formula  system  method  remark  change in work function on coating (the step in the vacuum level, with no band bending) [eV]
bare wurtzite ZnO(10-10)  ordered monolayer of C6H6O (R-OH → RO* + H*, R = phenyl, H* on a surface anion), 2.98 molecules per nm², 1 per cell  optB88-vdW on rev-vdW-DF2 geometries  this kind of calculation missed its lab check; such changes were mostly too negative  -0.64